Calculated properties

reaction Cu(C2H5)* → Cu* + C2H5* on Al-terminated θ-CuAl2(001)
functional: rev-vdW-DF2
Cu–C distance in the transition state, breaking bond: 3.49 Å
rigid-slab imaginary frequency at the first-order saddle point, given as a positive number: 30 cm-1
q_Bader(ads) at the TS: -1.47 e
zero-point energy correction to the forward activation energy: -0.01 eV